compound & symmetry & system & theory & remark & ω_max(Γ) [cm-1] \\
\hline
orthorhombic ordered Sn0.5Ge0.5O2 & Cmmm, no. 65 & P = 5 GPa & SevenNet-l3i5 (machine-learned potential) & without LO-TO splitting & 781 \\